Simulation summary

r2SCAN run on Pd-segregated Mo(001)/TiN(001) coincidence interface, A = 0.79 nm² per solute, coincidence lattice of 8:9 surface meshes, azimuthal rotation 45°, TiN strained by -0.7% and -0.7% (remark: not checked against measurements; an idealized interface, with no sites tried inside the TiN) finished: min E_seg vs. substitutional solute in bulk Mo (E_seg < 0: segregation favored) = -2.66 eV
r2SCAN run on Zn at the Σ13 (431)[1̄11] symmetric tilt grain boundary in bcc Mo, X_Mo substitutional at the GB, distance to GB plane 3.5 Å, one X atom per 1.01 nm² (remark: this method missed its lab check) finished: E_seg relative to a substitutional site in bulk Mo (negative if bound) = 0.18 eV